{"compound": "amorphous mixed oxide of indium, gallium and zinc in the atomic proportions 3:2:1", "system": "O atom (bonded to 1 Ga and 2 Zn; 3.73 Å from the defect) at interstitial H (charge +1; as a hydroxyl; nearest metals Ga at 2.5 Å, In at 2.6 Å, Ga at 2.6 Å, In at 2.7 Å and In at 2.8 Å)", "method": "r²SCAN", "remark": "such values missed their lab check; a learned potential made the glass", "¹⁷O quadrupole coupling constant (C_Q) [MHz]": 5.42, "quadrupole asymmetry parameter η": 0.24}
{"compound": "amorphous In-Ga mixed oxide with a molar In-to-Ga ratio of 1:5", "system": "O atom (neighbours Ga at 1.84 Å (which has 4 O), Ga at 1.89 Å (4 O), In at 2.10 Å (6 O)), sample 2, generated by quenching, no defect introduced, smeared by 1 eV, energy axis anchored to the peak position measured for ZnO", "method": "r2SCAN with a full core hole", "remark": "such values missed their lab check; a learned potential made the glass", "O K-edge onset energy (σ = 0.25 Mb) [eV]": 532.64, "centroid energy of the O K-edge absorption spectrum between 528 and 548 eV [eV]": 538.82, "O K-edge XANES peak energy (peak 1 of 3) [eV]": 534.8, "O K-edge NEXAFS peak energy (2nd peak out of 3) [eV]": 538.1, "O K-edge absorption peak energy (3rd of 3 peaks) [eV]": 546.1}
{"compound": "diamond cubic silicon", "space_group": "Fd-3m", "system": "W_Si center, charge: -1 e, spin state: S = 1/2, approximate point group: -42m (D2d)", "method": "r2SCAN on HSE06 geometries", "total spin population on the Si atoms [electrons]": 0.09, "total spin population on the W atoms [electrons]": 0.91}
{"compound": "SiH2I adsorbed on Si-terminated TaSi2(10-12) precovered with 3.9 N(CH3)2 per nm²", "system": "1.53 nm² cell", "method": "optB88-vdW//rev-vdW-DF2", "remark": "the same calculation in rev-vdW-DF2 missed its lab check on clean surfaces; the surface itself rearranges; the layer rearranges into a higher form than its reference, and a lower one may exist; an adsorbed state may be short-lived", "formation energy referenced to gas-phase SiH4, HI and H2 [eV]": -1.09, "change in adsorption energy relative to the clean surface (positive = weaker binding) [eV]": 0.65}
{"compound": "InGaZnO4", "space_group": "P2/m", "system": "Mg on Zn's site next to N on O's site, with its cations ordered, on the O site with 2 Ga + 2 Zn neighbours at a mean 1.99 Å, net spin 2 μB at charge +3 and 1 μB at charge +2, in a metastable form at charge +3", "method": "HSE06 + one-dimensional multiphonon theory", "remark": "one charge is never the lowest (negative U); the pair isn't bound at some charges; from an extrapolated curve; other routes probably dominate; depends on where the coupling is taken; such values missed their lab check badly, and real capture can be far faster", "direct nonradiative multiphonon electron capture cross section at room temperature, initial charge state +3 [cm²]": 5.7e-15, "direct nonradiative multiphonon electron capture cross section at T = 150 K, initial charge state +3 [cm²]": 5.2e-15, "direct nonradiative multiphonon electron capture cross section at T = 450 K, initial charge state +3 [cm²]": 6.2e-15, "Cn (300 K, direct multiphonon capture, defect charge q = +3 before capture) [cm³/s]": 1.3e-07, "activation energy of the electron capture cross-section near 300 K, charge state +3 [eV]": 0.01}
{"compound": "amorphous Ga-Zn mixed oxide with a molar Ga-to-Zn ratio of 1:5", "system": "O atom (bonded to 1 Ga and 2 Zn; 3.22 Å from the defect) at interstitial H (charge +1; as a hydroxyl; nearest metals Zn at 2.3 Å, Zn at 2.4 Å, Zn at 2.4 Å, Ga at 2.6 Å and Zn at 3.1 Å)", "method": "r²SCAN", "remark": "not checked against measurements; a learned potential made the glass; includes a lasting rearrangement of the glass; without the cell's charged background, about 0.2 eV higher per unit of positive charge; with the core hole its sign may differ", "O 1s binding energy shift without final-state effects, relative to the O average in the defect-free film [eV]": -0.24, "initial-state ΔBE(O 1s) vs. the same atom without the defect [eV]": 0.29}
{"compound": "hexagonal La2O3(0001) hydroxylated to 10.0 OH/nm²", "system": "reaction O-H* + La(iPrCp)3 → O-La(iPrCp)2* + iPrCpH (first ligand exchange), 1.20 nm² supercell", "method": "rev-vdW-DF2//r2SCAN+rVV10", "remark": "r2SCAN+rVV10 missed its lab check on barriers; a higher saddle may lie on the way", "ΔE‡_overall, largest rise from any state to a subsequent one, desorption step included [eV]": 0.94}
{"compound": "V2AlC (vanadium aluminum carbide)", "space_group": "P6_3/mmc", "system": "Mo_i center", "method": "PBEsol on r2SCAN geometries", "remark": "not checked against measurements; it pushes an atom of Al off its site", "E_sol(Mo) vs. bulk Mo [eV]": 4.53}
{"compound": "a Ga dangling bond (backed by three N) with Si in place of the Ga near the interface of SiO2 on the polar faces of Al0.25Ga0.75N", "system": "0.6 Å into the Al0.25Ga0.75N from interface 1, the metal face, (0001), of Al0.25Ga0.75N against SiO2", "method": "HSE", "remark": "one site in one model; one charge is only metastable; the defect moves or rebonds away from this site; the carrier is trapped on other atoms nearby; this method missed its lab check", "ε(0/-2) − E_VBM, Al0.25Ga0.75N [eV]": 4.06, "ε(-1/-2) − E_VBM, Al0.25Ga0.75N [eV]": 4.06}
{"compound": "amorphous In-Zn oxide (In:Zn = 1:1)", "system": "O atom (bonded to 2 In and 1 Zn; to 3 In and 1 Zn without the defect; 3.99 Å from the defect) at an O vacancy (charge +2; the missing O was bonded to 3 In and 1 Zn; nearest metals Zn at 1.8 Å, In at 2.5 Å, In at 2.7 Å, In at 2.7 Å and Zn at 3.0 Å)", "method": "r²SCAN", "remark": "such values missed their lab check; a learned potential made the glass; includes a lasting rearrangement of the glass", "¹⁷O quadrupole coupling constant (C_Q) [MHz]": 5.18, "quadrupole asymmetry parameter η": 0.33}
{"compound": "rhombohedral perovskite lanthanum aluminate", "system": "H_i-Hf_Al complex, most stable geometry for each charge state", "method": "r²SCAN", "remark": "not checked against measurements", "E(0/+) - E_VBM [eV]": 1.24}
{"compound": "antipolar orthorhombic (Pbca) ZrO2 doped with 6.25 cat.% Sn", "system": "film constrained in plane to the (001) net of the polar phase, biaxially strained by 0%, own lowest-energy orientation, alloy modeled by one Zr30Sn2O64 SQS", "method": "r²SCAN", "remark": "not checked against measurements", "minimum pseudocubic lattice parameter [angstrom]": 5.039, "bpc (apc ≤ bpc ≤ cpc) [angstrom]": 5.068, "maximum pseudocubic lattice parameter [angstrom]": 5.297}